La5C2I9 (space group P-1); r2SCAN meta-GGA; net moment 0.00 μB/atom
Nd6DySe8 (space group Fm-3m); r2SCAN+rVV10 (remark: 4f moments left out); net moment 0.00 μB/atom